Simulation summary

InGaZnO₄ with an amorphous structure, O atom (bonded to 2 In and 1 Ga; 2.71 Å from the defect) at an O vacancy holding two H (charge 0; as two H on metals; the missing O was bonded to 2 Ga and 1 Zn; nearest metals Ga at 1.7 Å, Ga at 1.9 Å, Zn at 2.0 Å, Zn at 3.8 Å and In at 3.9 Å) by r2SCAN meta-GGA (remark: not checked against measurements; a learned potential made the glass; with the core hole its sign may differ) -> initial-state O 1s binding-energy shift (relative to its element's mean in the defect-free film) -0.01 eV, initial-state O 1s binding-energy shift (relative to the same atom without the defect) 0.11 eV